Within PBEsol, of the electrons alone, at long wavelengths, PbBeGeO4 in I-4 is found to have a refractive index (RI) of 2.073 and a Δn of 0.033. sulvanite Cu3VS4 in P-43m was studied in r2SCAN, of the electrons alone, where its refractive index (RI) equals 2.613 and its Δn equals 0.000. Within r2SCAN, of the electrons alone, at long wavelengths, rhombohedral La2LiO6Sb in #148 is found to have a refractive index (RI) of 2.059 and a Δn of 0.063. Within r2SCAN, of the electrons alone, at long wavelengths, SD-Li2NO2P is found to have a refractive index (RI) of 1.689 and a Δn of 0.119. BeSiS in Pnma was studied in r2SCAN, of the electrons alone, where its refractive index (RI) equals 2.817 and its Δn equals 0.193. Within r2SCAN, of the electrons alone, at long wavelengths, rhombohedral H2Na2O in #160 is found to have a refractive index (RI) of 1.532 and a Δn of 0.044. rhombohedral AlB2BiO6 in #148 was studied in r2SCAN, of the electrons alone, at long wavelengths, where its refractive index (RI) equals 1.978 and its Δn equals 0.108. Within r2SCAN, of the electrons alone, at long wavelengths, rhombohedral BaO3Te in #160 is found to have a refractive index (RI) of 2.183 and a Δn of 0.148.